We ran rVV10 on C31H19N3 in Cc (-1.5% biaxial strain in the (001) plane) (remark: doubtful) and found that its effective mass of electrons is 7.10 m_e.
We ran TASK on Ag2 Mg1 O4 Si1 in I4̄, No. 82 (at 4 GPa) and found that its effective mass of electrons is 0.43 m_e.
We ran r2SCAN+D3(BJ) on C16H16N2S4 in P-1 (remark: doubtful) and found that its effective mass of electrons is 4.13 m_e.
We ran AK13 on BaAl2O4 in P6322 (+2.4% uniaxial strain along [0001], other dimensions held) and found that its effective mass of electrons is 1.82 m_e.
We ran rMS-RPBEl on Br4 Ca1 K2 in I4/mmm, No. 139 and found that its effective mass of electrons is 0.44 m_e.
We ran r²SCAN on As1 O8 Sc2 V1 in I4̄, No. 82 (+2% uniaxial strain along [001]) and found that its effective mass of electrons is 3.45 m_e.
When Mg1 Pb1 S2 in P3m1, No. 156 (at 4 GPa) is calculated with optB86b-vdW, the effective mass of electrons is 0.49 m_e.
We ran GGA-PBEsol on CsAlSe2 in C2/c and found that its effective mass of electrons is 0.26 m_e.
When C₆H₆N₄O₂ in P1̄, No. 2 (-3% biaxial strain in the (001) plane) is calculated with HISS (remark: doubtful), the effective mass of electrons is 2.18 m_e.
When H2 K1 O3 P1 S1 in Cm, No. 8 is calculated with GGA-PBEsol, the effective mass of electrons is 0.45 m_e.
We ran TASK on BaMgAg2V2O8 in P-3 (remark: doubtful) and found that its effective mass of electrons is 4.59 m_e.
We ran HSE06 on Br2 Cl4 Se1 Tl2 in I4/mmm, No. 139 (+3% biaxial strain in the (001) plane, other dimensions held) and found that its effective mass of electrons is 0.57 m_e.
When C2H8N2 in P21/c (at 2 GPa) is calculated with r2SCAN+D3(BJ), the effective mass of electrons is 0.59 m_e.
We ran r²SCAN on As1 Ca4 Cl1 S2 in I4/mmm, No. 139 (remark: doubtful) and found that its effective mass of electrons is 0.43 m_e.
We ran rVV10 on C₆H₁₀ClNPbS₂ in P1̄, No. 2 (remark: doubtful: it relaxed to a cell whose proportions differ from the given one's by over 8%) and found that its effective mass of electrons is 1.42 m_e.
We ran GGA-PBEsol on dolomite CaMgC₂O₆ in R3̄, No. 148 (-0.8% uniaxial strain along [11-20]) (remark: doubtful: two programs disagree under PBEsol) and found that its effective mass of electrons is 1.81 m_e.
When C3H3BrN2O3 in P21/m is calculated with LDA, the effective mass of electrons is 5.11 m_e.
We ran v2-sregTM on C1 O2 in Pa3̄, No. 205 (at 2 GPa) and found that its effective mass of electrons is 0.71 m_e.
When K2TiBr4I2 in C2/m (at 6 GPa) is calculated with SCAN (remark: doubtful), the effective mass of electrons is 1.19 m_e.
When Mg1 O2 Zn1 in C2/m, No. 12 is calculated with r²SCAN, the effective mass of electrons is 0.30 m_e.
We ran r²SCAN on PbGe7SeTe7 in Cm (-4.5% uniaxial strain along [100]) and found that its effective mass of electrons is 0.23 m_e.
When Ge1 Se2 in I4̄2d, No. 122 (at 6 GPa) is calculated with HSE06, the effective mass of electrons is 0.38 m_e.
When Ge6 H16 O4 P2 in P1̄, No. 2 is calculated with GAM (remark: doubtful), the effective mass of electrons is 0.60 m_e.
We ran BEEF-vdW on Ag2 C1 O3 in P2₁/m, No. 11 and found that its effective mass of electrons is 0.70 m_e.